First-principles data

Calculations on Ca3(PO4)2 (P21/c) with r²SCAN yield an a-axis hole mass mh,a of 4.3 m_0, a mh* (⊥ ab plane) of 29 m_0 and a mh* along b of 33 m_0. Calculations on Mg2CoIn (Cmcm) with r²SCAN yield a mean net atomic charge of Mg from Bader analysis of 1.44 e, a mean net atomic charge of Co from Bader analysis of -1.97 e and a mean net atomic charge of In from Bader analysis of -0.90 e. Calculations on WNiPt3 (C2/c) with r²SCAN yield an elastic stiffness constant C44 of 89.6 GPa, an elastic stiffness constant C55 of 113 GPa, an elastic stiffness constant C66 of 119 GPa, an elastic stiffness constant C15 of 33.7 GPa, an elastic stiffness constant C25 of -49.0 GPa and an elastic stiffness constant C35 of 4.2 GPa. With r²SCAN, we obtain for ZrTiAl2 (P4/mmm) an unscreened intraband plasma energy of 4.81 eV, a smallest principal Drude plasma energy ħω_p of 4.06 eV, a lowest-energy plasmon of 16.63 eV, an absorptance averaged over the solar spectrum in the opaque limit of 43 %, a fraction of daylight transmitted by a 10-nm-thick film of 29 % and a hyperbolic bandwidth of 0.00 eV. With r2SCAN+rVV10 shifted to the HSE06 gap, we obtain for AgNbS3 (P-1) a refractive index nearly perpendicular to (100) at a wavelength of 589 nm of 3.10, an index of refraction at 589 nm for light polarized 36° from the c-axis of 3.54 and an index of refraction at 33° to the b-axis for a wavelength of 589 nm of 3.64. Calculations on Ba3Pr2UAs6 (C2/m) with r2SCAN+rVV10 yield a closest U–As contact distance of 2.80 Å, a closest Pr–As contact distance of 3.05 Å and a closest Ba–As contact distance of 3.26 Å. Calculations on Sc3IrAg2 (Cmmm) with r²SCAN yield an occupation n_3d per Sc atom of 1.9, an occupied Sc 3d band centre relative to EF of -2.23 eV, an occupation n_5d per Ir atom of 8.1, an occupied Ir 5d band centre relative to EF of -2.98 eV, an occupation n_4d per Ag atom of 9.7 and an occupied Ag 4d band centre relative to EF of -5.43 eV. With r²SCAN, we obtain for Ca3O2(AsO4) (Cmc21) an elastic stiffness constant C44 of 42.1 GPa, an elastic stiffness constant C55 of 46.5 GPa and an elastic stiffness constant C66 of 19.6 GPa. With r2SCAN+rVV10 shifted to the HSE06 gap, we obtain for K2NdHoTe4 (P2/m) a n(0) of 2.51, an ε_inf of 6.31, a real part of the complex refractive index at 589 nm of 2.85, a birefringence in the long-wavelength limit of 0.186, a birefringence at a wavelength of 589 nm of 0.349 and an E_onset (direct absorption, α = 1/μm) of 2.66 eV. With r²SCAN, we obtain for RbLiSO3·2H2O (Cm) an avg. Bader vol. (Rb) of 27.5 Å³, an avg. Bader vol. (Li) of 3.0 Å³, an avg. Bader vol. (H) of 1.8 Å³, an avg. Bader vol. (S) of 13.7 Å³ and an avg. Bader vol. (O) of 18.0 Å³. Calculations on ScNi4Cu (F-43m) with r²SCAN yield an elastic stiffness constant C11 of 250 GPa, an elastic stiffness constant C12 of 113 GPa and an elastic stiffness constant C44 of 91.8 GPa. With r2SCAN+rVV10, we obtain for Y2SnP (R-3m) a mean net atomic charge of Y from Bader analysis of 1.70 e, a mean net atomic charge of Sn from Bader analysis of -1.44 e and a mean net atomic charge of P from Bader analysis of -1.96 e. With r2SCAN+rVV10, we obtain for LiOH·H2O (C2/m) an enthalpy of formation of -1.4 eV per atom. Experiment gives it a formation enthalpy of -1.3643 eV/atom (single crystal, 298 K). With r2SCAN+rVV10, we obtain for Ba3In2SnBi6 (P-3m1) an occupation n_5p per Ba atom of 6.0, an occupied Ba 5p band centre relative to EF of -14.13 eV, an occupation n_5s per In atom of 1.7, an occupied In 5s band centre relative to EF of -4.58 eV, an occupation n_5p per In atom of 1.6 and an occupation n_5s per Sn atom of 1.7. With r²SCAN, we obtain for EuBr2·H2O (Pnma) an electron effective mass of 0.40 m_0. With r²SCAN, we obtain for MgMnB4 (Pbam) a minimum B–B interatomic distance of 1.70 Å, a closest Mn–B contact distance of 2.15 Å and a closest Mg–B contact distance of 2.48 Å. Calculations on LiCr5Te8 (F-43m) with r2SCAN+rVV10 yield a Cr-3d N(EF) per eV per Cr atom of 0.20, a Te-5s N(EF) per eV per Te atom of 0.006 and a Te-5p N(EF) per eV per Te atom of 0.18. Calculations on SrAc2S4 (I-42d) with r2SCAN+rVV10 yield an electron effective mass of 0.60 m_0. With r²SCAN, we obtain for Hf5In3P (P63/mcm) an intraband plasma frequency of 2.96 eV, a Fermi-surface rms average of vF of 3.83 ×10⁵ m/s, a bulk resistivity × electron mean free path of 22.3 ×10⁻¹⁶ Ω m², a smallest intraband plasma frequency of 2.13 eV, a plasma frequency along the direction where it is highest of 4.16 eV and a resistivity scaling figure of merit ρλ for the best axis of 11.9 ×10⁻¹⁶ Ω m². Calculations on Sr2InAlTe5 (Cmc21) with HSE06 yield a calculated smallest direct gap of 1.41 eV, a calculated electronic band gap Eg with SOC included of 1.05 eV and a calculated min. direct gap (incl. SOC) of 1.21 eV. Calculations on Sc2AsP (P4/mmm) with r²SCAN yield an ε″ (interband, 3 eV) of 12 and an ε″ (interband, 5 eV) of 9.4. Calculations on 4H-stannic selenide with r2SCAN+rVV10 yield an elastic stiffness constant C11 of 112 GPa, an elastic stiffness constant C12 of 30.3 GPa, an elastic stiffness constant C13 of 12.2 GPa, an elastic stiffness constant C33 of 28.1 GPa and an elastic stiffness constant C44 of 9.7 GPa. Calculations on MgAg4Ga3 (C2/m) with r²SCAN yield an occupation n_4d per Ag atom of 9.8, an occupied Ag 4d band centre relative to EF of -5.34 eV, an occupation n_4s per Ga atom of 1.4, an occupied Ga 4s band centre relative to EF of -6.16 eV, an occupation n_4p per Ga atom of 2.5 and an occupied Ga 4p band centre relative to EF of -3.47 eV. With r2SCAN with spin–orbit coupling, we obtain for K6ZnO4 (P63mc) a valence-band spin splitting of 5 meV and a conduction-band spin splitting of 0.00 meV.